Task: estimate the DFT-PBE result for SnHfSiO6 (space group P2) (-2% biaxial strain in the (001) plane).
Answer: cell parameter a 5.522 Å, b 6.229 Å, unit cell dimension c 5.829 Å, theoretical density 3.880 g/cm³, mean nearest-neighbour distance 1.766 Å and smallest first-neighbour distance of hafnium 1.936 Å

Q: What does rev-vdW-DF2 give for hexagonal SiGeC2 (space group No. 187) (-1.5% isotropic strain within the (10-10) plane)?
A: The ΔE vs. the undeformed cell is 4.942 meV/atom and the average in-plane stress (σxx + σyy)/2 (tensile > 0) is -3.507 GPa.